formula, space group, system, functional, remark, result
CdZnSn2O6, #146, "In atom occupying a Sn lattice site (In_{Sn}) (site 1 of 2), sublattice concentration 1/8", PBEsol, -, lattice parameter along the a axis 5.417 Å; lattice parameter c 14.36 Å; ⟨d⟩ from the doped site to its 6 NNs 2.180 Å; relative change in mean atomic volume 0.205 %
Sn3GeO8, #65, -, r²SCAN, -, calculated widest band gap in the vicinity of the Fermi level 1.739 eV; calculated energy of the lowest unoccupied state relative to the highest occupied state 1.739 eV
Ti2PtNiSi2, #31, "neutral Ni-on-Si antisite defect (Ni_{Si}) (next to 1 Ni, 3 Pt and 5 Ti), relative to the pure elements, supercell of 24 atoms", MACE-MPA-0 (machine-learned potential), -, E_form 1.70 eV
In2PSb, R3m, -, PBEsol, -, softest optical mode frequency at q = 0 (negative if unstable) 39.92 cm^-1
BiSbS3, #12, "isolated sheet, thickness 1 layer", PBE+D3(BJ), -, cleaving energy 0.35 J/m²
Sm2O2Te (101), #139, t_film = 3.8 Å, r²SCAN, -, magnetic moment 2.00 μ_B/atom
WTaS3Se, #156, "neutral interstitial Cu atom (Cu_{i}), relative to the pure elements, supercell of 36 atoms", LDA, doubtful: it includes the strain energy of another functional's geometry, E_form 1.11 eV
MoSTe, #8, "isolated sheet, 2 monolayers", r²SCAN+rVV10, -, calculated lowest direct bandgap 1.243 eV
Fe14CoPd, #221, -, PBE, -, formation energy 0.01 eV per atom
Sn3Si5, #215, -, PET-OMat-S (machine-learned potential), -, V/N 25.8 Å3/atom
4H-SnS2, -, "isolated sheet, 3 monolayers", PBE+D3(BJ), -, effective mass of electrons 0.36 m_0
ZrSc2Ru3P3, #38, -, rSCAN, -, electronic density of states near the Fermi level (within about 0.4 eV) 0.421 states/eV per atom
B20 RuGe (001), -, t_film = 7.2 Å, LAK, -, work function 4.53 eV
Ga3As2Sb (11-20), #156, t_film = 8.2 Å, PBEsol, -, surface energy σ 0.57 J/m²
TaNi3 (100), #59, t_film = 4.2 Å, SevenNet-0 (machine-learned potential), -, surface energy σ 1.77 J/m²
CdZnTe2 (11-20), #156, t_film = 6.6 Å, PBE0@PBE, -, calculated band gap Eg 3.37 eV